Computed values

HSE06 with spin–orbit coupling gives the Ga0.75Al0.25N/Ga0.625Al0.375N heterojunction (substrate: ZnO(10−10)) a conduction band offset E_c(Ga0.625Al0.375N) − E_c(Ga0.75Al0.25N) of 0.123 eV, a computed band gap E_g of Ga0.75Al0.25N of 3.43 eV and a computed band gap E_g of Ga0.625Al0.375N of 3.63 eV.

r2SCAN+rVV10 with HSE06 band edges predicts that trigonal Se(10-10) on top of monoclinic HfO2(10-1) has a valence band offset E_v(Se) − E_v(HfO2) of 2.05 eV and a conduction band offset E_c(Se) − E_c(HfO2) of -2.04 eV.

r2SCAN+rVV10 with HSE06 band edges gives a film of monoclinic MoO2(10-1) on cubic Li2S(110) (remark: this method failed a lab check: a barrier's change between two metals on one substrate) an E_c − E_F at the interface of 2.64 eV and an E_F − E_v at the interface of 1.68 eV.

r2SCAN+rVV10 gives a film of cubic Si(111) on SiO2(101) [I-42d] a work of interfacial separation of 1.37 J/m², a shortest film–substrate distance of 1.64 Å and an interface dipole of -0.510 eV.

r2SCAN+rVV10 gives a film of rhombohedral NaBiO3(0001) on tetragonal NiF2(101) a work of interfacial separation of 0.423 J/m², a shortest film–substrate distance of 2.27 Å and an interface dipole of -0.800 eV.

r2SCAN+rVV10 with HSE06 band edges gives rhombohedral LiRhO2(10-14) on top of cubic MgS(100), fit 2 a valence band offset E_v(LiRhO2) − E_v(MgS) of 0.245 eV and a conduction band offset E_c(LiRhO2) − E_c(MgS) of -0.207 eV.

r2SCAN with hybrid band edges predicts that a-Sc2Zr2O7 on GaN (remark: a learned potential made the glass; this method failed a lab check: barrier for electrons) has a conduction band offset (CBO, barrier for electrons) of 1.62 eV.

r2SCAN with HSE06 band edges predicts that GaAs(110) with a TaC overlayer (remark: this method failed a lab check: a barrier's change between two contacts on one III–V crystal; this method failed a lab check: a barrier's change between two nitrides or other such compounds on Si or Ge) has an E_c − E_F at the interface of 0.172 eV and an E_F − E_v at the interface of 1.05 eV.

r2SCAN+rVV10 predicts that a film of tetragonal Hf2Si(211) on rhombohedral TlBiTe2(10-14) has a shortest film–substrate distance of 2.75 Å and an interface dipole of -0.129 eV.

r2SCAN+rVV10 predicts that a film of tetragonal WSi2(110) on rhombohedral Sr3P2O8(0001) has a shortest film–substrate distance of 2.40 Å and an interface dipole of 2.41 eV.

r2SCAN+rVV10 with HSE06 band edges predicts that 1L-PbI2/1L-SnS (remark: this method failed a lab check: barrier for holes) has a valence band offset E_v(SnS) − E_v(PbI2) of 1.71 eV.

r2SCAN+rVV10 with HSE06 band edges predicts that zinc-blende AlSb(110) on top of cubic MgS(100) has a valence band offset E_v(AlSb) − E_v(MgS) of 1.53 eV and a conduction band offset E_c(AlSb) − E_c(MgS) of -0.750 eV.

r²SCAN predicts that MnCo3Ge2 (P-3m1, trigonal) has a largest atom-resolved magnetic moment of 3.29 μB, a saturation magnetization of 1.01 T, a magnitude of the spin polarisation of the Fermi-level density of states of 57 % and an energy gain of the FM state over the most stable alternative spin configuration of 58 meV per magnetic atom.

r2SCAN+rVV10 predicts that Fm-3m PbSe(100) on Fm-3m RbH(100), fit 2 has a work of interfacial separation of 0.375 J/m², a shortest film–substrate distance of 2.20 Å and an interface dipole of 1.91 eV.

r2SCAN+rVV10 gives F-43m TbNiSb(110) on P42/mnm SnO2(110) a work of interfacial separation of 1.82 J/m², a shortest film–substrate distance of 2.13 Å and an interface dipole of -1.99 eV.

r2SCAN+rVV10 predicts that the bixbyite-structured In2O3(110)–Cr(110) interface has an equilibrium interfacial distance d_0 of 1.11 Å.

r2SCAN+rVV10 predicts that a film of hexagonal BeO(11-20) on cubic ErAuSn(110) has a work of interfacial separation of 0.678 J/m², a shortest film–substrate distance of 2.39 Å and an interface dipole of -0.616 eV.

r2SCAN+rVV10 gives P42/mbc SeO2(100) on R-3 MgTiO3(01-12) a work of interfacial separation of 0.585 J/m², a shortest film–substrate distance of 1.79 Å and an interface dipole of 1.52 eV.

r2SCAN+rVV10 with HSE06 band edges gives P-4m2 HgCdTe2(100) [zincblende (110)] on Fm-3m Na2S(110) a valence band offset E_v(HgCdTe2) − E_v(Na2S) of 1.88 eV and a conduction band offset E_c(HgCdTe2) − E_c(Na2S) of -1.27 eV.

r2SCAN+rVV10 predicts that a film of tetragonal Sn(110) on CsCl-type LiTl(111) has a work of interfacial separation of 1.40 J/m², a shortest film–substrate distance of 2.82 Å and a contact potential across the interface of 1.33 eV.

r2SCAN+rVV10 with HSE06 band edges predicts that orthorhombic AgCu2PS4(010) on top of rhombohedral KYS2(10-14) has a valence band offset E_v(AgCu2PS4) − E_v(KYS2) of 0.118 eV and a conduction band offset E_c(AgCu2PS4) − E_c(KYS2) of -0.640 eV.

r²SCAN predicts that Sb3Al in contact with a-Al2O3 (remark: a learned potential made the glass; this method failed a lab check: effective work function on HfO₂) has an effective gate work function φ_m,eff of 4.30 eV.

r²SCAN predicts that the (211) facet of Cu4Al (P213, cubic) has a surface energy σ of 1.75 J/m².

r2SCAN+rVV10 gives the SrHfO3(001)–In(101) interface (remark: this method failed a lab check: a work of adhesion's change between two substrates) a work of separation (WoS) of 0.790 J/m², a work of adhesion (capped at twice the metal surface energy) of 0.786 J/m² and an equilibrium contact angle of 58.5 degrees.